Simulation summary

We ran rev-vdW-DF2 on solid Ti(C4H12AsClN2)(NMe2)Cl3 (C4H12AsClN2 has SMILES CN(C)[As](Cl)N(C)C) (crystal of discrete molecules packed in P21/c, 4 f.u. in the primitive cell) (remark: this method missed its lab check on differences between like compounds) and found that its ΔE_ZPE (gas minus crystal) is -2.9 kJ/mol. When solid Pd(C10H5F7NO)2 (C10H5F7NO has SMILES [O-]C(=Cc1ccccn1)C(F)(F)C(F)(F)C(F)(F)F) (crystal of discrete molecules packed in P21/c, 2 f.u. in the primitive cell) is calculated with rev-vdW-DF2 (remark: this method missed its lab check on differences between like compounds), the ΔE_ZPE (gas minus crystal) is -2.5 kJ/mol.